Simulation summary

CaMg3(CO3)4 [R32] by an optimally tuned hybrid → calculated band gap 9.3 eV